Simulation summary

[LDA] tetragonal rutile tin dioxide, +1% uniaxial strain along [001] (remark: without LO-TO splitting): highest optical phonon frequency at Γ = 741 1/cm; vs lab value: unstrained SnO2 (rutile, P42/mnm): highest zone-centre phonon = 782 cm⁻¹ (single crystal, B2g)
[GGA-PBE] cubic tin nitride (Sn₃N₄) in I-43d, no. 220 (remark: without LO-TO splitting): highest optical phonon frequency at Γ = 681 1/cm
[PET-MAD-S 1.6 (machine-learned potential)] δ-tungsten mononitride, +3% biaxial strain in the (0001) plane, other dimensions held (remark: without LO-TO splitting): highest optical phonon frequency at Γ = 390 1/cm
[SevenNet-l3i5 (machine-learned potential)] tetragonal Cd₂GaNbO₆ (cadmium gallium niobium oxide) in P4/mmm, no. 123 (remark: without LO-TO splitting): highest optical phonon frequency at Γ = 756 1/cm
[MACE-MPA-0 (machine-learned potential)] trigonal MgCd₂CuO₄ (magnesium cadmium copper oxide) in P3m1, no. 156 (remark: without LO-TO splitting): highest optical phonon frequency at Γ = 532 1/cm
[GGA-PBEsol] tetragonal silver(II) oxide (AgO) in P4₂/mmc, no. 131, +0.75% biaxial strain in the (001) plane (remark: without LO-TO splitting): highest optical phonon frequency at Γ = 473 1/cm
[GGA-PBE] hexagonal Rb₅NaSe₃ (rubidium sodium selenide) in P-62m, no. 189 (remark: without LO-TO splitting): highest optical phonon frequency at Γ = 221 1/cm
[GGA-PBEsol] orthorhombic scandium tantalate (ScTaO₄) in Cmmm, no. 65 (remark: without LO-TO splitting): highest optical phonon frequency at Γ = 813 1/cm
[GGA-PBE] Mg2TeSe in P-6m2 (remark: without LO-TO splitting): highest optical phonon frequency at Γ = 329 1/cm
[GGA-PBEsol] γ-triphosphorus pentanitride, at 4 GPa (remark: without LO-TO splitting): highest optical phonon frequency at Γ = 1165 1/cm
[r²SCAN] ordered In₀.₅Ga₀.₅Se, ultrathin sheet, +2.25% biaxial strain in its plane (remark: without LO-TO splitting): highest optical phonon frequency at Γ = 259 1/cm
[LDA] cubic CuIn₄GaS₈ (copper indium gallium sulfide) in F-43m, no. 216 (remark: without LO-TO splitting): highest optical phonon frequency at Γ = 375 1/cm
[GGA-PBE] cubic perovskite potassium niobate (remark: without LO-TO splitting): highest optical phonon frequency at Γ = 466 1/cm; vs lab value: highest zone-centre phonon = 815 cm⁻¹ (cubic, 1180 K, LO3 mode, IR reflectance)
[GFN1-xTB (tight binding)] In3GaN3As in P3m1 (remark: without LO-TO splitting): highest optical phonon frequency at Γ = 450 1/cm
[GFN1-xTB (tight binding)] B2NP in Cmm2 (remark: without LO-TO splitting): highest optical phonon frequency at Γ = 1184 1/cm
[PBE+D3(BJ)] Al2TeSe in R3m, on the lattice of Ga2TeSe (remark: without LO-TO splitting): highest optical phonon frequency at Γ = 447 1/cm